Calculated properties

[r2SCAN with HSE06 band edges] α-trisilicon tetranitride, iron at an interstitial site (Fe(i)) (remark: a lower state may be missing): ZPL of the conduction-band-to-defect transition (initial charge state +2) = 4.33 eV, reorganization energy for electron capture by the q = +2 defect = 0.64 eV, average vibrational quantum for electron capture by a centre of charge +2 = 76 meV, classical electron capture barrier for charge state +2 = 5.28 eV, free-to-bound emission linewidth at 300 K (electron capture in charge state +2) = 0.55 eV
[r2SCAN with HSE06 band edges] cubic boron monoarsenide (space group F-43m), iron atom occupying a boron lattice site (FeB) (remark: this method missed its lab check on levels): ZPL position for hole capture by a center of charge -1 = 1.10 eV, lattice reorganization energy λ (h⁺ capture, initial q = -1) = 0.12 eV, average phonon energy for hole capture in charge state -1 = 50 meV, lower-bound Huang-Rhys factor for capture of a hole by the defect with charge -1 = 2.3, ΔEb (classical, nonradiative hole capture, q = -1) = 2.11 eV, spectral width of the emission at T = 300 K (h⁺ capture, initial q = -1) = 0.21 eV
[r2SCAN with HSE06 band edges] diamond cubic Si (space group Fd-3m), S on Si's site: ZPL of the conduction-band-to-defect transition (initial charge state +2) = 0.73 eV
[DFT-HSE06] CaF2 (space group Fm-3m), P on F's site: ZPL of the conduction-band-to-defect transition (initial charge state +2) = 4.81 eV, reorganization energy for electron capture by the q = +2 defect = 3.27 eV, average vibrational quantum for electron capture by a centre of charge +2 = 47 meV, lower bound on the electron–phonon coupling strength (Huang–Rhys S) for electron capture at defect charge +2 = 69.1, classical electron capture barrier for charge state +2 = 0.18 eV, PL band maximum ħω_max for radiative capture of a CBM electron in charge state +2 = 1.54 eV
[DFT-HSE06] hexagonal germanium(IV) oxide, chromium atom occupying a germanium lattice site (CrGe) (remark: this method missed its lab check on levels): ZPL of the conduction-band-to-defect transition (initial charge state +1) = 3.74 eV, reorganization energy for electron capture by the q = +1 defect = 1.07 eV, average vibrational quantum for electron capture by a centre of charge +1 = 108 meV, lower bound on the electron–phonon coupling strength (Huang–Rhys S) for electron capture at defect charge +1 = 9.9, classical electron capture barrier for charge state +1 = 1.66 eV, PL band maximum ħω_max for radiative capture of a CBM electron in charge state +1 = 2.67 eV
[DD-RSH-CAM] silicon carbodiimide nitride (space group Aea2), magnesium atom occupying a silicon lattice site (MgSi): ZPL of the conduction-band-to-defect transition (initial charge state -1) = 4.89 eV, reorganization energy for electron capture by the q = -1 defect = 1.25 eV, average vibrational quantum for electron capture by a centre of charge -1 = 103 meV, lower bound on the electron–phonon coupling strength (Huang–Rhys S) for electron capture at defect charge -1 = 12.1, classical electron capture barrier for charge state -1 = 2.64 eV, PL band maximum ħω_max for radiative capture of a CBM electron in charge state -1 = 3.64 eV
[r2SCAN+rVV10 with HSE06 band edges] h-BN (space group P63/mmc), interstitial Ta (remark: a lower state may be missing): ZPL position for hole capture by a center of charge 0 = 3.00 eV, lattice reorganization energy λ (h⁺ capture, initial q = 0) = 0.49 eV, average phonon energy for hole capture in charge state 0 = 103 meV, lower-bound Huang-Rhys factor for capture of a hole by the defect with charge 0 = 4.8, ΔEb (classical, nonradiative hole capture, q = 0) = 3.19 eV, spectral width of the emission at T = 300 K (h⁺ capture, initial q = 0) = 0.54 eV
[DFT-HSE06] ferroelectric orthorhombic hafnium(IV) oxide, niobium atom occupying a hafnium lattice site (NbHf) (remark: this method missed its lab check on levels): ZPL position for hole capture by a center of charge 0 = 3.85 eV, lattice reorganization energy λ (h⁺ capture, initial q = 0) = 0.97 eV, average phonon energy for hole capture in charge state 0 = 75 meV, lower-bound Huang-Rhys factor for capture of a hole by the defect with charge 0 = 12.9, ΔEb (classical, nonradiative hole capture, q = 0) = 2.14 eV, PL peak position for radiative hole capture by the 0 charge state = 2.88 eV